Calculated properties

ordered BaSe0.25Te0.75 (No. 65), P substitutional on Se, 1-in-4 replacement by PET-OMat-S (machine-learned potential) -> energy of substitution 2.6 eV